Q: What does PET-OMAD-S (machine-learned potential) give for In3Al2P5 [I-4m2]?
A: The volume is 23.3 Å³ per atom.